Computed values

HISS predicts that cobalt substituting for gallium in wurtzite gallium nitride (P63mc, hexagonal) (total magnetization (μB): 4 for q = 0, 3 for q = -1) (remark: such values missed their lab check) has an emission width at 0 K (electron capture at charge 0) of 0.48 eV and an emission width at 0 K (hole capture at charge -1) of 0.48 eV.
HISS predicts that the germanium–vacancy complex (Ge_C–V_C) in C (carbon) (Fd-3m, cubic) (total magnetization (μB): 2 for q = 0, 1 for q = -1) (remark: such values missed their lab check) has an emission width at 0 K (electron capture at charge 0) of 0.24 eV and an emission width at 0 K (hole capture at charge -1) of 0.09 eV.
HISS gives a molybdenum interstitial in 4H-silicon carbide (total magnetization (μB): 2 for q = +2, 1 for q = +1) (remark: the spin is unsure; such values missed their lab check) an emission width at 0 K (electron capture at charge +2) of 0.40 eV.
DD-r2SCAN gives interstitial Ti in monoclinic HfO2 (P21/c) (net spin 1 μB at charge +3 and 0 μB at charge +2) (remark: the spin is unsure; a lower electronic state was found; the host also self-traps holes; such values missed their lab check) an emission width at 0 K (hole capture at charge +2) of 0.47 eV.
HISS predicts that the vacancy–vacancy complex (V_Si–V_Si) in zinc-blende SiGe (chemically ordered alloy, total spin moment of 1 μ_B in the +1 charge state and 0 μ_B in the 0 charge state) (remark: the same atoms are lower as another defect; it has rearranged away from the named sites; the spin is unsure; may be a broken-symmetry spin state; such values missed their lab check) has an emission width at 0 K (electron capture at charge +1) of 0.11 eV.
r²SCAN predicts that the indium–vacancy complex (In_Si–V_Si) in diamond cubic silicon (Fd-3m, cubic) (total magnetization (μB): 0 for q = +1, 1 for q = 0) (remark: it has rearranged away from the named sites; such values missed their lab check) has an emission width at 0 K (electron capture at charge +1) of 0.06 eV and an emission width at 0 K (hole capture at charge 0) of 0.06 eV.
HSE gives an oxygen self-interstitial in alpha-alumina (R-3c, rhombohedral) (total magnetization (μB): 1 for q = +1, 0 for q = 0) (remark: such values missed their lab check) an emission width at 0 K (electron capture at charge +1) of 0.51 eV.
HSE predicts that a vacancy of O in monoclinic ZrO2 (P21/c) (on the O site with 4 Zr neighbours at a mean 2.21 Å, net spin 1 μB at charge +1 and 0 μB at charge 0, in a metastable form at charge +1) (remark: the host also self-traps holes; such values missed their lab check) has an emission width at 0 K (hole capture at charge 0) of 0.50 eV.
HSE gives aluminum substituting for silicon in alpha-quartz silica (total magnetization (μB): 1 for q = 0, 0 for q = -1) (remark: such values missed their lab check) an emission width at 0 K (electron capture at charge 0) of 0.71 eV.
HISS gives the hydrogen–oxygen complex (H_i–O_i) in β-silicon nitride (spin-polarized, total moment 1 μB at charge state -2 and 0 μB at charge state -3, not the lowest-energy structure but a metastable one at charge state -2) (remark: one charge is never the lowest (negative U); the pair isn't bound at some charges; such values missed their lab check) an emission width at 0 K (electron capture at charge -2) of 0.82 eV and an emission width at 0 K (hole capture at charge -3) of 0.66 eV.
HISS gives a nitrogen vacancy in wurtzite aluminum nitride (total magnetization (μB): 0 for q = +3, 1 for q = +2) (remark: such values missed their lab check) an emission width at 0 K (electron capture at charge +3) of 0.60 eV.
r²SCAN gives the aluminum–vacancy complex (Al_Zn–V_O) in InGaZnO4 (IGZO) (P2/m, monoclinic) (with an ordered cation distribution, O site with local environment 3 In + 1 Zn, mean neighbour distance 2.12 Å, net spin moment 1 μB when the charge is +2 and 0 μB when it is +1, in a metastable geometry when it is +1) (remark: one charge is never the lowest (negative U); the pair isn't bound at some charges; such values missed their lab check) an emission width at 0 K (hole capture at charge +1) of 0.41 eV.
r²SCAN predicts that chromium substituting for gallium in ZB gallium arsenide (total magnetization (μB): 3 for q = 0, 4 for q = -1) (remark: such values missed their lab check) has an emission width at 0 K (electron capture at charge 0) of 0.10 eV and an emission width at 0 K (hole capture at charge -1) of 0.10 eV.
DD-r2SCAN gives Co on Hf's site in HfZrO4 (Pc) (net spin 4 μB at charge -1 and 3 μB at charge -2) (remark: the host also self-traps holes; such values missed their lab check) an emission width at 0 K (hole capture at charge -2) of 0.50 eV.
r²SCAN gives an oxygen vacancy in A-lanthanum oxide (O site, CN = 4 (La), d_avg = 2.39 Å, M = 1 μB (q = -1), 2 μB (q = -2), metastable at q = -1) (remark: one charge is never the lowest (negative U); the spin is unsure; the host also self-traps holes; such values missed their lab check) an emission width at 0 K (hole capture at charge -2) of 0.42 eV.
DD-r2SCAN predicts that the nitrogen–vacancy complex (N_Ge–V_Ge) in diamond-cubic germanium (Fd-3m, cubic) (total magnetization (μB): 0 for q = -1, 1 for q = -2) (remark: the spin is unsure; depends on the cell's size; such values missed their lab check) has an emission width at 0 K (electron capture at charge -1) of 0.07 eV and an emission width at 0 K (hole capture at charge -2) of 0.04 eV.